formula & symmetry & functional & ΔE$_f$ [eV per atom] \\
\hline
K$_3$NaBa$_2$Sn$_2$O$_8$ & P1 & PBE+D3(BJ) & -1.93 \\